With LAK ΔSCF on r2SCAN geometries, we obtain for an In atom (with a share of the trapped electrons; neighbours O at 2.09, 2.22, 2.27, 2.39 and 2.43 Å; nearest metal In at 2.84 Å; 3.17 Å from the defect) at interstitial H (charge -1; as a hydroxyl; nearest metals Ga at 2.3 Å, Ga at 2.3 Å, Zn at 2.4 Å, Zn at 2.5 Å and In at 3.2 Å) in amorphous InGaZnO4 quenched at 270 K/ps (remark: not checked against measurements; a learned potential made the glass; metals trap two of the electrons, and in HSE06 such forms are almost never as stable as charge +1; includes a lasting rearrangement of the glass; without the cell's charged background, about 0.2 eV higher per unit of positive charge) a core-level In 3d binding-energy shift (relative to its element's mean in the defect-free film) of -0.30 eV.